Calculated properties

When cotunnite lead chloride(001) (space group Pnma) (slab thickness = 19.9 Å) is calculated with r2SCAN meta-GGA, the ionization potential (IP) is 7.36 eV.
We ran DFT (PBEsol) on a (10-10)-oriented slab of Na3Sr3Sb2Bi (thickness ≈ 14 Å, indices referred to the ordered cell, Eu substituted for the outermost Sr) and found that its ionization potential (IP) is 2.68 eV.
When KTlO2(11-20) (space group R-3m) (slab thickness = 3.4 Å) is calculated with HISS, the ionization potential (IP) is 5.78 eV.
When a sheet of Bi2Se2Te (space group R3m) (2 layers) is calculated with DFT-LDA (remark: doubtful), the ionization potential (IP) is 5.04 eV.
When InGa3Al2As6(100) (space group C2) (slab thickness = 6.1 Å) is calculated with HISS+SOC, the ionization potential (IP) is 5.81 eV.
When an atomically thin sheet of ordered MoS1.5Te0.5 (space group P2/m) (2 layers thick) is calculated with N12-SX, the ionization potential (IP) is 4.63 eV.
We ran mBEEF on an atomically thin sheet of SnWMoS6 (space group Cm) (2 layers thick) and found that its ionization potential (IP) is 5.87 eV.
When NaMn3O6(010) (space group C2/m) (slab thickness = 12.6 Å) is calculated with r2SCAN meta-GGA, the ionization potential (IP) is 4.23 eV.
We ran HISS on ordered Sn0.8Ge0.2Te(11-20) (space group R-3m) (slab thickness = 8.8 Å) and found that its ionization potential (IP) is 4.71 eV.
When RaCa2As2(10-11) (space group P-3m1) (slab thickness = 11.2 Å) is calculated with vdW-DF-cx, the ionization potential (IP) is 3.32 eV.
When the (001) surface of Li3Ba2TaN4 (space group C2/c) (9.6 Å film) is calculated with HSE06 hybrid DFT, the ionization potential (IP) is 2.73 eV.
We ran HSE06 hybrid DFT on BeZn2Te3(11-20) (space group P3m1) (slab thickness = 6.3 Å) and found that its ionization potential (IP) is 5.82 eV.
When the (010) surface of HgGeSe (space group P21/m) (9.9 Å film) is calculated with DFT-LDA, the ionization potential (IP) is 4.77 eV.
When ordered PbS0.5Se0.5(100) (space group Fmmm) (slab thickness = 10.6 Å) is calculated with r2SCAN meta-GGA, the ionization potential (IP) is 4.48 eV.
When In3GaPSb3(11-20) (space group R3m) (slab thickness = 8.8 Å) is calculated with DFT (PBEsol), the ionization potential (IP) is 4.71 eV.
We ran r2SCAN meta-GGA on Li2PbGeS3Se(010) (space group Cm) (slab thickness = 9.2 Å) and found that its ionization potential (IP) is 5.39 eV.